Computed values

Ba₂P₂O₇ (space group C2/m) by PBEsol -> E_f -2.77 eV/atom
ordered Ga₀.₂In₀.₈As (space group Cm) by HSE06 -> E_f -0.37 eV/atom
ordered KNa₀.₅Li₀.₅ZnSe₂ (space group C222) by PBEsol -> E_f -0.96 eV/atom
Cu2Ge (space group P-62m) by PBEsol -> E_f 0.05 eV/atom
Pt₃Ag₂Cu (space group P3̄m1) by r2SCAN -> E_f -0.12 eV/atom
Hf₂SiP₃ (space group P4̄m2) by r2SCAN -> E_f -0.94 eV/atom
SrCaMgP₂ (space group Cmc2₁) by r2SCAN -> E_f -1.27 eV/atom
W₂N (space group P6₃/mmc) by TM -> E_f -0.24 eV/atom [measured: W2N (Fm-3m): formation enthalpy -17.2 kcal/mol (298 K)]
BaCuYSe₃ (space group P2₁/m) by PBEsol -> E_f -1.59 eV/atom
Ba₃Tl₂O₅Se (space group P4/mmm) by SevenNet-0 (machine-learned potential) -> E_f -1.67 eV/atom
InSnCu₄ (space group F4̄3m) by MACE-MPA-0 (machine-learned potential) -> E_f 0.01 eV/atom
Na₃VO₈ (space group I4̄2m) by PBEsol -> E_f -1.30 eV/atom